InAlTe₃ (001) surface (space group P2₁/c), slab thickness = 11.1 Å | HSE03 | calculated band gap 1.4 eV
Hf2ZrNbS8 (space group Pm) | HSE06+D3(BJ) | calculated band gap 0.0 eV
Ca₂Nb₂O₇ (110) surface (space group C2/m), slab thickness = 16.4 Å | rev-vdW-DF2 | calculated band gap 3.8 eV [measured: bulk Ca2Nb2O7 (phase not stated): band gap 4.3 eV (powder)]
TaPd₃ (space group Pmmn) | HISS | calculated band gap 0.0 eV
KScTi₂O₆ (001) surface (space group C2/c), slab thickness = 11.7 Å | r²SCAN+D3(BJ)-ATM | calculated band gap 4.0 eV
WCo₄Al (101̄0) surface (space group P3̄m1), slab thickness = 8.0 Å | HISS | calculated band gap 0.0 eV
InAlO₃, slab cut parallel to the (100) plane, ~10 Å thick, indexed on the ordered crystal's axes | HSE06 hybrid DFT | calculated band gap 3.3 eV
AuBiTe (space group P213), (001) surface, 3.4 Å film | r2SCAN meta-GGA | calculated band gap 0.6 eV
CsRbHOCl (010) surface (space group Cm), slab thickness = 12.9 Å | N12 | calculated band gap 1.8 eV
BeZn₂Te₃, slab cut parallel to the (100) plane, approx. thickness: 8 Å, orientation: {110} (parent cubic basis), substitution: Se for outermost Te | HSE06 hybrid DFT | calculated band gap 2.7 eV
HfPd₂O₆ (space group P3̄1m) | SG4 | calculated band gap 1.1 eV
Co₂Pt₂Cu₃ (001) surface (space group C2/m), slab thickness = 11.9 Å | HSE06 hybrid DFT | calculated band gap 0.0 eV